1. LaPt₂Ge₃ in I4/mmm: r2SCAN La 5d projected DOS at the Fermi level (states/eV per La atom) 0.82, La 4f projected DOS at the Fermi level (states/eV per La atom) 0.12, Pt 5d projected DOS at the Fermi level (states/eV per Pt atom) 0.43, Ge 4s projected DOS at the Fermi level (states/eV per Ge atom) 0.055, Ge 4p projected DOS at the Fermi level (states/eV per Ge atom) 0.38
2. Y₆Rh₂AuTe₃ in C2/m: r2SCAN+rVV10 Y 4d projected DOS at the Fermi level (states/eV per Y atom) 0.65, Rh 4d projected DOS at the Fermi level (states/eV per Rh atom) 0.098, Au 5d projected DOS at the Fermi level (states/eV per Au atom) 0.021, Te 5s projected DOS at the Fermi level (states/eV per Te atom) 0.014, Te 5p projected DOS at the Fermi level (states/eV per Te atom) 0.11
3. Y₄NiGa in P2₁/m: r2SCAN Y 4d projected DOS at the Fermi level (states/eV per Y atom) 0.78, Ni 3d projected DOS at the Fermi level (states/eV per Ni atom) 0.35, Ga 4s projected DOS at the Fermi level (states/eV per Ga atom) 0.025, Ga 4p projected DOS at the Fermi level (states/eV per Ga atom) 0.59
4. YAu6In in Pmm2: r2SCAN Y 4d projected DOS at the Fermi level (states/eV per Y atom) 0.55, Au 5d projected DOS at the Fermi level (states/eV per Au atom) 0.070, In 5s projected DOS at the Fermi level (states/eV per In atom) 0.16, In 5p projected DOS at the Fermi level (states/eV per In atom) 0.31
5. VPd₃Pt₂ in Cmmm: r2SCAN V 3d projected DOS at the Fermi level (states/eV per V atom) 1.86, Pd 4d projected DOS at the Fermi level (states/eV per Pd atom) 0.70, Pt 5d projected DOS at the Fermi level (states/eV per Pt atom) 0.81
6. Au₂Zn₂Sn in I4/mmm: r2SCAN Au 5d projected DOS at the Fermi level (states/eV per Au atom) 0.064, Zn 3d projected DOS at the Fermi level (states/eV per Zn atom) 0.005, Sn 5s projected DOS at the Fermi level (states/eV per Sn atom) 0.058, Sn 5p projected DOS at the Fermi level (states/eV per Sn atom) 0.52
7. ScHfPdAu in F4̄3m: r2SCAN Sc 3d projected DOS at the Fermi level (states/eV per Sc atom) 0.85, Hf 5d projected DOS at the Fermi level (states/eV per Hf atom) 1.18, Pd 4d projected DOS at the Fermi level (states/eV per Pd atom) 0.22, Au 5d projected DOS at the Fermi level (states/eV per Au atom) 0.12
8. YSc₂Zn₃ in P4/mmm: r2SCAN Y 4d projected DOS at the Fermi level (states/eV per Y atom) 1.35, Sc 3d projected DOS at the Fermi level (states/eV per Sc atom) 1.32, Zn 3d projected DOS at the Fermi level (states/eV per Zn atom) 0.022